Calculated properties

## Ca2FeH6 in Fm-3m, temperature: 300
Boltzmann equation in PET-MAD, on a structure that the potential relaxed and DFT didn't results
mean lattice thermal conductivity at 300 K by the Boltzmann equation in a learned potential: 28.60 W/(m K)
lattice thermal conductivity in its best direction at 300 K by the Boltzmann equation in a learned potential: 28.60 W/(m K)
lattice thermal conductivity in its worst direction at 300 K by the Boltzmann equation in a learned potential: 28.60 W/(m K)
ratio of the best direction's lattice thermal conductivity to the worst's at 300 K by the Boltzmann equation in a learned potential: 1.00
mean lattice thermal conductivity with one isotope of each element at 300 K by the Boltzmann equation in a learned potential: 31.42 W/(m K)
mean width of the phonons, as a share of their frequency, at 300 K by the Boltzmann equation in a learned potential: 1.50 %

## AgMg2AlTe4 in I-42m, temperature: 300
Boltzmann equation in PET-MAD, on a structure that the potential relaxed and DFT didn't results
mean lattice thermal conductivity at 300 K by the Boltzmann equation in a learned potential: 3.52 W/(m K)
lattice thermal conductivity in its best direction at 300 K by the Boltzmann equation in a learned potential: 3.55 W/(m K)
lattice thermal conductivity in its worst direction at 300 K by the Boltzmann equation in a learned potential: 3.45 W/(m K)
ratio of the best direction's lattice thermal conductivity to the worst's at 300 K by the Boltzmann equation in a learned potential: 1.03
mean lattice thermal conductivity with one isotope of each element at 300 K by the Boltzmann equation in a learned potential: 3.57 W/(m K)
mean width of the phonons, as a share of their frequency, at 300 K by the Boltzmann equation in a learned potential: 1.25 %

## MgCdZn2Te4 in I-42m, temperature: 300
Boltzmann equation in PET-MAD, on a structure that the potential relaxed and DFT didn't results
mean lattice thermal conductivity at 300 K by the Boltzmann equation in a learned potential: 7.61 W/(m K)
lattice thermal conductivity in its best direction at 300 K by the Boltzmann equation in a learned potential: 7.90 W/(m K)
lattice thermal conductivity in its worst direction at 300 K by the Boltzmann equation in a learned potential: 7.04 W/(m K)
ratio of the best direction's lattice thermal conductivity to the worst's at 300 K by the Boltzmann equation in a learned potential: 1.12
mean lattice thermal conductivity with one isotope of each element at 300 K by the Boltzmann equation in a learned potential: 7.84 W/(m K)
mean width of the phonons, as a share of their frequency, at 300 K by the Boltzmann equation in a learned potential: 1.03 %

## MgAl2O4 spinel in Fd-3m, temperature: 300
Boltzmann equation in PET-MAD, on a structure that the potential relaxed and DFT didn't results
mean lattice thermal conductivity at 300 K by the Boltzmann equation in a learned potential: 33.57 W/(m K)
lattice thermal conductivity in its best direction at 300 K by the Boltzmann equation in a learned potential: 33.57 W/(m K)
lattice thermal conductivity in its worst direction at 300 K by the Boltzmann equation in a learned potential: 33.57 W/(m K)
ratio of the best direction's lattice thermal conductivity to the worst's at 300 K by the Boltzmann equation in a learned potential: 1.00
mean lattice thermal conductivity with one isotope of each element at 300 K by the Boltzmann equation in a learned potential: 34.02 W/(m K)
mean width of the phonons, as a share of their frequency, at 300 K by the Boltzmann equation in a learned potential: 0.79 %
measured: thermal conductivity 0.15 W/(cm K) (spinel, single crystal, 298 K)

## ordered CuIn0.5Ga0.5S2 in I-4, temperature: 300
Boltzmann equation in PET-MAD, on a structure that the potential relaxed and DFT didn't results
mean lattice thermal conductivity at 300 K by the Boltzmann equation in a learned potential: 5.44 W/(m K)
lattice thermal conductivity in its best direction at 300 K by the Boltzmann equation in a learned potential: 5.52 W/(m K)
lattice thermal conductivity in its worst direction at 300 K by the Boltzmann equation in a learned potential: 5.40 W/(m K)
ratio of the best direction's lattice thermal conductivity to the worst's at 300 K by the Boltzmann equation in a learned potential: 1.02
mean lattice thermal conductivity with one isotope of each element at 300 K by the Boltzmann equation in a learned potential: 5.46 W/(m K)
mean width of the phonons, as a share of their frequency, at 300 K by the Boltzmann equation in a learned potential: 3.12 %

## HgAl4As4S in R3m, temperature: 300
Boltzmann equation in PET-MAD, on a structure that the potential relaxed and DFT didn't results
mean lattice thermal conductivity at 300 K by the Boltzmann equation in a learned potential: 9.08 W/(m K)
lattice thermal conductivity in its best direction at 300 K by the Boltzmann equation in a learned potential: 12.57 W/(m K)
lattice thermal conductivity in its worst direction at 300 K by the Boltzmann equation in a learned potential: 2.12 W/(m K)
ratio of the best direction's lattice thermal conductivity to the worst's at 300 K by the Boltzmann equation in a learned potential: 5.93
mean lattice thermal conductivity with one isotope of each element at 300 K by the Boltzmann equation in a learned potential: 9.09 W/(m K)
mean width of the phonons, as a share of their frequency, at 300 K by the Boltzmann equation in a learned potential: 1.40 %

## ordered Mg0.25Cd0.25Zn0.5S in I-42m, temperature: 300, grain: 20
Boltzmann equation in PET-MAD, on a structure that the potential relaxed and DFT didn't results
mean lattice thermal conductivity at 300 K by the Boltzmann equation in a learned potential: 11.38 W/(m K)
lattice thermal conductivity in its best direction at 300 K by the Boltzmann equation in a learned potential: 11.79 W/(m K)
lattice thermal conductivity in its worst direction at 300 K by the Boltzmann equation in a learned potential: 10.54 W/(m K)
ratio of the best direction's lattice thermal conductivity to the worst's at 300 K by the Boltzmann equation in a learned potential: 1.12
mean lattice thermal conductivity with one isotope of each element at 300 K by the Boltzmann equation in a learned potential: 11.86 W/(m K)
mean width of the phonons, as a share of their frequency, at 300 K by the Boltzmann equation in a learned potential: 1.30 %

## AgZn2InS4 in I-4, temperature: 300, grain: 20
Boltzmann equation in PET-MAD, on a structure that the potential relaxed and DFT didn't results
mean lattice thermal conductivity at 300 K by the Boltzmann equation in a learned potential: 2.62 W/(m K)
lattice thermal conductivity in its best direction at 300 K by the Boltzmann equation in a learned potential: 2.85 W/(m K)
lattice thermal conductivity in its worst direction at 300 K by the Boltzmann equation in a learned potential: 2.16 W/(m K)
ratio of the best direction's lattice thermal conductivity to the worst's at 300 K by the Boltzmann equation in a learned potential: 1.32
mean lattice thermal conductivity with one isotope of each element at 300 K by the Boltzmann equation in a learned potential: 2.65 W/(m K)
mean width of the phonons, as a share of their frequency, at 300 K by the Boltzmann equation in a learned potential: 1.90 %